First-principles data

Within r2SCAN meta-GGA, the (103) face of Bi2Mn2CaSrH2 (space group P4mm) (remark: may be polar) is found to have a specific surface energy of 0.66 J/m2. Within a calculation of effective masses (r²SCAN on HSE06's structure, without spin-orbit coupling), Sr2H2O (space group P-3m1) is found to have a m*_DOS,e of 1.97 m_e, a valence-band DOS effective mass of 0.73 m_e, a mean hole effective mass mh* of 0.76 m_e, a smallest vertical gap to the next band up among states near the conduction band edge of 2.43 eV, a smallest principal value of the conduction-band effective mass tensor of 0.77 m_e and a m*e along the heaviest axis of 0.99 m_e. Within G₀W₀@PBEsol, PtRh2 (space group Immm) (start: PBEsol) is found to have a G0W0/PBEsol hot-electron lifetime at 2 eV of 3.7 fs, an electron λ_inel (2 eV, G₀W₀ on PBEsol) of 4.6 nm, a PBEsol+G0W0 quasiparticle lifetime of holes 2 eV below the Fermi level of 2.6 fs, an inelastic mean free path λh for holes at 2 eV from one-shot GW with a PBEsol starting point of 1.2 nm and an electron λ_inel (5 eV, G₀W₀ on PBEsol) of 2.4 nm. Within r2SCAN meta-GGA, PbBaSi2O6 (space group Cmcm) is found to have a bulk modulus K of 68 GPa. Within r2SCAN meta-GGA, the (001) surface of Nb8InSb (space group P4/mmm) is found to have an E_vac − EF of 4.75 eV. Within r²SCAN+rVV10, the (010) face of thionyl fluoride (space group P21) (remark: may be polar) is found to have a specific surface energy of 0.33 J/m2. Within r2SCAN meta-GGA, Bi2Te3-type indium(III) telluride (space group R-3m) is found to have a r.m.s. velocity on the Fermi surface of 6.66 10⁵ m/s, an a-axis plasma energy ħω_p of 2.48 eV, an ωp (E ∥ b) of 2.48 eV and an unscreened plasma frequency along c of 3.36 eV. SnMgAsP (space group Pna21) (wavelength: 470, thickness: 500, diameter: 20, bias: 1.2, gap: HSE06, bands: semilocal) was studied in a photodiode's simulation (drift-diffusion, with HSE06's gap and AMSET on r²SCAN's bands), where its quantum efficiency under 470 nm illumination equals 100 % and its saturation photocurrent density equals 8573.3 A/cm². The (101) face of SrLi2GeS4 (space group I-42m) was studied in r2SCAN meta-GGA, where its specific surface energy equals 0.60 J/m2. Within r2SCAN meta-GGA, MoZr2C3 (space group P63/mmc) is found to have a formation energy of -0.72 eV/atom. CuSrBSe3 (space group P63/m) was studied in HSE06, of the electrons alone, at long wavelengths, where its linear birefringence equals 0.487 and its refractive index n equals 2.160. TiSiAs (space group P4/nmm) was studied in DFT (PBEsol), where its formation energy equals -0.72 eV/atom.